- V2Ti2GeSi [P4mm, tetragonal], neutral point defect Vac_{Ti} (next to 1 Ge and 4 Si), 24-atom cell, from the pure elements: LDA (remark: doubtful: it includes the strain energy of another functional's geometry) formation enthalpy 4.26 eV
- VTiCSi [Pmm2, orthorhombic], neutral point defect Vac_{Ti} (4-fold site), 32-atom cell, from the pure elements: MACE-MPA-0 (machine-learned potential) formation enthalpy 3.38 eV
- NpAsS [P4/nmm, tetragonal], neutral point defect H_{i}, 24-atom cell, from the pure elements: SevenNet-l3i5 (machine-learned potential) formation enthalpy 0.99 eV
- AuPd4 [Immm, orthorhombic], neutral point defect V_{Pd} (next to 1 Au and 11 Pd), 35-atom cell, Pd-rich: SevenNet-0 (machine-learned potential) formation enthalpy 1.08 eV
- Au3Pt12V [P4/mmm, tetragonal], neutral point defect Vac_{Pt} (site 2 of 5), 32-atom cell, from the pure elements: r²SCAN+SOC (remark: doubtful: it includes the strain energy of another functional's geometry) formation enthalpy 0.67 eV
- SnCdNa2Br6 [R3, rhombohedral], neutral point defect Br_{Na} (site 1 of 2), 30-atom cell, from the pure elements: r2SCAN formation enthalpy 3.91 eV
- Ga4Ni3CoY2 [P-4m2, tetragonal], neutral point defect V_{Ga} (site 1 of 3), 30-atom cell, from the pure elements: PBEsol formation enthalpy 1.71 eV
- NbW3S3Se5 [Pm], neutral S vacancy (site 3 of 3), 24-atom cell, from the pure elements: optB88-vdW (remark: doubtful: it includes the strain energy of another functional's geometry) formation enthalpy 3.68 eV